DFT results

DD-r2SCAN run on C (#227), silicon-vacancy complex (VC–SiC), energetically preferred configuration in each charge state finished: relaxation volume (charge -1, Fermi level at the valence band top) = 3.0 Å³, relaxation volume (charge -1, Fermi level at the conduction band bottom) = 2.2 Å³, slope of the formation energy with tensile biaxial strain in the (001) plane (charge -1, Fermi level at the valence band top, minimum over orientations) = -203 meV/%, slope of the formation energy with tensile biaxial strain in the (001) plane (charge -1, Fermi level at the valence band top, maximum over orientations) = -137 meV/%, slope of the formation energy with tensile strain under uniaxial stress along [110] (charge -1, Fermi level at the valence band top, minimum over orientations) = -270 meV/%, slope of the formation energy with tensile strain under uniaxial stress along [110] (charge -1, Fermi level at the valence band top, maximum over orientations) = 83 meV/%
DD-r2SCAN run on AlAs, arsenic–aluminum divacancy (VAs–VAl), energetically preferred configuration in each charge state (remark: not checked against measurements) finished: relaxation volume (charge +1, Fermi level at the valence band top) = 3.4 Å³, relaxation volume (charge +1, Fermi level at the conduction band bottom) = 0.5 Å³, slope of the formation energy with tensile biaxial strain in the (001) plane (charge +1, Fermi level at the valence band top, minimum over orientations) = -53 meV/%, slope of the formation energy with tensile biaxial strain in the (001) plane (charge +1, Fermi level at the valence band top, maximum over orientations) = 0 meV/%, slope of the formation energy with tensile strain under uniaxial stress along [110] (charge +1, Fermi level at the valence band top, minimum over orientations) = -49 meV/%, slope of the formation energy with tensile strain under uniaxial stress along [110] (charge +1, Fermi level at the valence band top, maximum over orientations) = 6 meV/%
r²SCAN run on Mo2C (Pbcn), Mo migration by the vacancy mechanism, self-diffusion, axes a < c < b finished: relaxation volume (in the lowest state) = -4.2 Å³, relaxation volume (at the transition state) = -2.7 Å³
r²SCAN run on monoclinic ZrO₂ (#14), silicon–fluorine defect pair (SiZr–FO), energetically preferred configuration in each charge state (remark: not checked against measurements) finished: relaxation volume (charge -1, Fermi level at the valence band top) = 9.8 Å³, relaxation volume (charge -1, Fermi level at the conduction band bottom) = 9.6 Å³, slope of the formation energy with tensile biaxial strain in the (001) plane (charge -1, Fermi level at the valence band top) = -82 meV/%, slope of the formation energy with tensile strain under uniaxial stress along [100] (charge -1, Fermi level at the valence band top) = -109 meV/%
DD-r2SCAN run on diamond-cubic Ge (Fd-3m), interstitial H, in its lowest form at each charge finished: relaxation volume (charge -1, Fermi level at the valence band top) = 4.5 Å³, relaxation volume (charge -1, Fermi level at the conduction band bottom) = -3.2 Å³, slope of the formation energy with tensile biaxial strain in the (001) plane (charge -1, Fermi level at the valence band top) = -27 meV/%, slope of the formation energy with tensile strain under uniaxial stress along [110] (charge -1, Fermi level at the valence band top, minimum over orientations) = -14 meV/%, slope of the formation energy with tensile strain under uniaxial stress along [110] (charge -1, Fermi level at the valence band top, maximum over orientations) = -13 meV/%
r²SCAN run on HfO₂ (#29), nitrogen-for-oxygen substitution (NO), energetically preferred configuration in each charge state (remark: not checked against measurements) finished: relaxation volume (charge 0) = 1.8 Å³
HSE06 run on AlN, sodium-for-aluminum substitution (NaAl), energetically preferred configuration in each charge state (remark: not checked against measurements) finished: relaxation volume (charge -2, Fermi level at the valence band top) = 10.3 Å³, relaxation volume (charge -2, Fermi level at the conduction band bottom) = -3.6 Å³, slope of the formation energy with tensile biaxial strain in the (001) plane (charge -2, Fermi level at the valence band top) = -452 meV/%, slope of the formation energy with tensile strain under uniaxial stress along [100] (charge -2, Fermi level at the valence band top) = -160 meV/%
r²SCAN run on GaAs, oxygen interstitial (Oᵢ), energetically preferred configuration in each charge state finished: relaxation volume (charge -2, Fermi level at the valence band top) = 7.7 Å³, relaxation volume (charge -2, Fermi level at the conduction band bottom) = -27.8 Å³, slope of the formation energy with tensile biaxial strain in the (001) plane (charge -2, Fermi level at the valence band top) = -40 meV/%, slope of the formation energy with tensile strain under uniaxial stress along [110] (charge -2, Fermi level at the valence band top) = -20 meV/%
RPBE run on Ag, substitutional chromium atom (CrAg) (remark: the same calculation in PBEsol missed its lab check) finished: relaxation volume = -1.6 Å³, slope of the formation energy with tensile biaxial strain in the (111) plane = 8 meV/%, slope of the formation energy with tensile strain under uniaxial stress along [100] = 1 meV/%
HSE06 run on alpha-quartz SiO₂, oxygen–oxygen defect pair (Oᵢ–Oᵢ), energetically preferred configuration in each charge state (remark: not checked against measurements) finished: relaxation volume (charge -1, Fermi level at the valence band top) = 41.9 Å³, relaxation volume (charge -1, Fermi level at the conduction band bottom) = 25.1 Å³
HSE06 run on InGaZnO4 (P2/m), Au on Ga's site, with its cations ordered, in its lowest form at each charge (remark: not checked against measurements) finished: relaxation volume (charge 0) = 8.5 Å³, slope of the formation energy with tensile biaxial strain in the (001) plane (charge 0) = -147 meV/%, slope of the formation energy with tensile strain under uniaxial stress along [100] (charge 0) = 4 meV/%
r²SCAN run on Al2Y (Fd-3m), interstitial Y, having pushed one Al off its site finished: relaxation volume (192-site supercell) = 46.1 Å³, distance from the defect atom to the nearest Al atom = 2.93 Å
r²SCAN run on Os (#194), osmium vacancy diffusion, self-diffusion finished: relaxation volume (in the lowest state) = -4.1 Å³, relaxation volume (at the transition state) = -0.8 Å³
r²SCAN run on Ru, monovacancy (VRu), in the most stable geometry along its diffusion pathway (remark: the same calculation in PBEsol missed its lab check) finished: relaxation volume = -4.1 Å³
PBEsol run on 4H-SiC (P63mc), B on Si's site next to a vacancy of Si, in the lowest form on its migration path (remark: a rival form or path lies close; not checked against measurements) finished: relaxation volume (charge 0) = -14.1 Å³
HSEsol run on c-In₂O₃, oxygen–oxygen defect pair (Oᵢ–Oᵢ), energetically preferred configuration in each charge state (remark: not checked against measurements) finished: relaxation volume (charge +1, Fermi level at the valence band top) = 17.2 Å³, relaxation volume (charge +1, Fermi level at the conduction band bottom) = 22.7 Å³